Computed values

| Crystal | System | Theory | Remark | net Ir atom uptake per ALD cycle at 100 °C [atoms/nm²] |
|---|---|---|---|---|
| thermal ALD of Ir on Ir(111) from Ir(C2H4)2(acac), then CH3OH | doses: 10 Pa for 2 s then 100 Pa for 10 s, with 5 s purges, acac: acetylacetonate | a mean-field microkinetic model on r2SCAN+rVV10//rev-vdW-DF2 (worse than guessing on published processes) | this model missed its lab check; the model has no sink for the precursor's carbon, so any that stays limits growth; no growth of Ir, with solid C favoured; that may be false, as this functional puts deposition too far uphill; not yet steady | 0.00 |